Calculated properties

Within r2SCAN meta-GGA, Al9Rh4Sc11 [#65] is found to have a N(EF) of 0.47 per eV per atom. ZnNi14Mn [#38] was studied in r2SCAN meta-GGA, where its N(EF) equals 0.99 per eV per atom. Al3Zn2Ag2 [#12] was studied in r2SCAN meta-GGA, where its N(EF) equals 0.26 per eV per atom. ScS [#194] was studied in r2SCAN meta-GGA, where its N(EF) equals 0.39 per eV per atom. PdNi3Ti3As4 [#6] was studied in r2SCAN meta-GGA, where its N(EF) equals 0.17 per eV per atom. Ir7Sc3Si4 [#12] was studied in r2SCAN meta-GGA, where its N(EF) equals 0.31 per eV per atom. Within r2SCAN meta-GGA, Co6Mn6Y [#71] is found to have a N(EF) of 0.68 per eV per atom. Ga2Ni3Ca2 [#12] was studied in r2SCAN meta-GGA, where its N(EF) equals 0.53 per eV per atom.